| crystal | space group | case | functional | volume per atom [Å³/atom] |
|---|---|---|---|---|
| MnBaS3 | P63/mmc | ferromagnetic configuration | PBE | 22 |